Calculated properties

| compound | symmetry | system | theory | remark | E_form [eV] |
|---|---|---|---|---|---|
| La2Rh3Al | R-3m | neutral Al-on-Rh antisite, 24-atom cell, from the pure elements | DFT (PBEsol) | - | 1.11 |
| MgCd3Zn2O6 | Pm | neutral Cd vacancy (site 3 of 3), 24-atom cell, from the pure elements | HSE06 hybrid DFT | doubtful: it includes the strain energy of another functional's geometry | 5.34 |